We ran r2SCAN+rVV10 on Y4AgTeSe2 in #10 and found that its interband ε2 (3 eV) is 5.3 and its interband ε2 (5 eV) is 7.1.
We ran r2SCAN+rVV10 on In3Te (indium telluride) in #44 and found that its interband ε2 (3 eV) is 14 and its interband ε2 (5 eV) is 4.4.
When La3Ni4Al2 intermetallic in #12 is calculated with r2SCAN meta-GGA, the interband ε2 (0.5 eV) is 81, the interband ε2 (0.75 eV) is 53, the interband ε2 (1 eV) is 35, the interband ε2 (1.25 eV) is 29, the interband ε2 (1.5 eV) is 25 and the interband ε2 (2 eV) is 19.
When SrPdAl3 in I4mm is calculated with r2SCAN meta-GGA, the interband ε2 (3 eV) is 9.5 and the interband ε2 (5 eV) is 4.6.
When Sr2PdAl3 intermetallic in #194 is calculated with r2SCAN meta-GGA, the interband ε2 (0.5 eV) is 64, the interband ε2 (0.75 eV) is 33, the interband ε2 (1 eV) is 23, the interband ε2 (1.25 eV) is 22, the interband ε2 (1.5 eV) is 22 and the interband ε2 (2 eV) is 15.
When HfTaAlC (hafnium tantalum aluminum carbide) in #187 is calculated with r2SCAN meta-GGA, the interband ε2 (0.5 eV) is 25, the interband ε2 (0.75 eV) is 24, the interband ε2 (1 eV) is 32, the interband ε2 (1.25 eV) is 31, the interband ε2 (1.5 eV) is 26 and the interband ε2 (2 eV) is 15.
We ran r2SCAN meta-GGA on SrYNi2Ge4 (strontium yttrium nickel germanide) in #38 and found that its interband ε2 (0.5 eV) is 49, its interband ε2 (0.75 eV) is 31, its interband ε2 (1 eV) is 22, its interband ε2 (1.25 eV) is 16, its interband ε2 (1.5 eV) is 13 and its interband ε2 (2 eV) is 13.
When tetragonal Cu3SnS4 is calculated with r2SCAN meta-GGA, the interband ε2 (0.5 eV) is 20, the interband ε2 (0.75 eV) is 4.7, the interband ε2 (1 eV) is 2.2, the interband ε2 (1.25 eV) is 0.81, the interband ε2 (1.5 eV) is 0.64 and the interband ε2 (2 eV) is 4.1.
We ran r2SCAN meta-GGA on Hf5S8 in C2/m and found that its interband ε2 (3 eV) is 4.8 and its interband ε2 (5 eV) is 5.1.
When LaAg6Zn6 intermetallic in #71 is calculated with r2SCAN meta-GGA, the interband ε2 (3 eV) is 6.8 and the interband ε2 (5 eV) is 5.4.
When Na2Pd3Si (sodium palladium silicide) in #166 is calculated with r2SCAN meta-GGA, the interband ε2 (0.5 eV) is 22, the interband ε2 (0.75 eV) is 21, the interband ε2 (1 eV) is 14, the interband ε2 (1.25 eV) is 12, the interband ε2 (1.5 eV) is 14 and the interband ε2 (2 eV) is 14.
When ThReI (thorium rhenium iodide) in #166 is calculated with r2SCAN+rVV10, the interband ε2 (3 eV) is 9.0 and the interband ε2 (5 eV) is 11.
When YbPuRu2 intermetallic in #166 is calculated with r2SCAN meta-GGA, the interband ε2 (0.5 eV) is 51, the interband ε2 (0.75 eV) is 39, the interband ε2 (1 eV) is 39, the interband ε2 (1.25 eV) is 34, the interband ε2 (1.5 eV) is 26 and the interband ε2 (2 eV) is 21.
We ran r2SCAN+rVV10 on BaPtAgSb2 (barium platinum silver antimonide) in #129 and found that its interband ε2 (3 eV) is 11 and its interband ε2 (5 eV) is 7.1.
We ran r2SCAN meta-GGA on Sc3ZnO in C2/m and found that its interband ε2 (0.5 eV) is 59, its interband ε2 (0.75 eV) is 47, its interband ε2 (1 eV) is 35, its interband ε2 (1.25 eV) is 25, its interband ε2 (1.5 eV) is 18 and its interband ε2 (2 eV) is 13.
When CaRh6Ge3Si in P-6m2 is calculated with r2SCAN meta-GGA, the interband ε2 (3 eV) is 14 and the interband ε2 (5 eV) is 8.2.